{"compound": "orthorhombic Hf₂Mn₄Ga₃C₃", "space_group": "Cmcm, #63", "method": "r²SCAN", "shear modulus [GPa]": 103, "Young's modulus [GPa]": 240}
{"compound": "Mn3FeB16", "space_group": "P2/m", "method": "r²SCAN", "shear modulus [GPa]": 236, "Young's modulus [GPa]": 553}
{"compound": "orthorhombic Fe₂MoO₆", "space_group": "Pbcn, #60", "method": "r²SCAN", "shear modulus [GPa]": 55, "Young's modulus [GPa]": 148}
{"compound": "orthorhombic vanadium monoxide", "space_group": "Pmmn, #59", "method": "r²SCAN+U", "shear modulus [GPa]": 105, "Young's modulus [GPa]": 264}
{"compound": "tetragonal LiSr₂FeN₂", "space_group": "P4₂/mnm, #136", "method": "r²SCAN", "shear modulus [GPa]": 35, "Young's modulus [GPa]": 90}
{"compound": "hexagonal AlV₈N₉", "space_group": "P6₃/mmc, #194", "method": "r²SCAN", "shear modulus [GPa]": 278.1, "Young's modulus [GPa]": 658}
{"compound": "CuNiF8", "space_group": "P2/c", "method": "r²SCAN", "shear modulus [GPa]": 16, "Young's modulus [GPa]": 41}
{"compound": "cubic Cd₃Co₃Fe₂O₁₂", "space_group": "Ia3̄d, #230", "method": "r²SCAN+U", "shear modulus [GPa]": 48, "Young's modulus [GPa]": 130}